formula & space group & theory & quadrupole coupling size (O) [MHz] & highest NQR line (O) [MHz] \\
\hline
RbK₆O₂ & #72 & r²SCAN+rVV10 & 2.12 & 0.631 \\